Simulation summary

When a neutral silver vacancy (VAg) in Ba4AgZn3 intermetallic (space group Pmm2, orthorhombic) (32-atom supercell) is calculated with r2SCAN, the D(E) averaged from about 0.4 eV below to about 0.4 eV above E_F is 0.959 states/eV per atom.

When the (10-10) surface of Fe7Co2 (space group P-3m1) (10.3 Å film) is calculated with PBEsol, the E_surf is 3.02 J/m^2.

When a neutral phosphorus-on-nitrogen antisite (PN) (site 3 of 3) in InAl3N3P (space group Pm, monoclinic) (supercell size: 32 atoms, reference: pure elements) is calculated with PBEsol, the defect formation energy is 1.74 eV.

When chlorine incorporated on the oxygen sublattice (ClO) (site 3 of 3) in GeS2O8 (space group C2/m, monoclinic) (substituted fraction x = 1/24) is calculated with optPBE-vdW (remark: doubtful: it includes the strain energy of another functional's geometry), the energy of substitution is 2.27 eV.

We ran r2SCAN on Sc6Sb5Te (space group C2/m, monoclinic) and found that its a is 7.203 Å, its b lattice parameter is 12.48 Å, its c-axis length is 7.205 Å, its mass per unit volume is 5.472 g cm⁻³, its ⟨d_NN⟩ is 2.916 Å and its β angle of the conventional unit cell is 109.5 °.

We ran r2SCAN on V2PdAu5 (space group I4/mmm) and found that its magnetization M is 0.83 μB/atom.

We ran HSE12 on a neutral In-on-Ga antisite (site 2 of 4) in In2Ga2P3As (space group Pm) (32-atom cell) and found that its calculated largest spacing between adjacent energy levels near the Fermi level is 1.569 eV and its calculated energy of the lowest unoccupied state relative to the highest occupied state is 1.569 eV.

We ran HSE06 on a neutral zinc vacancy (VZn) (site 1 of 8) in ordered ZnS0.375Te0.625 (space group Pm, monoclinic) (32-atom supercell) and found that its calculated largest spacing between adjacent energy levels near the Fermi level is 1.795 eV and its calculated energy of the lowest unoccupied state relative to the highest occupied state is 0.000 eV.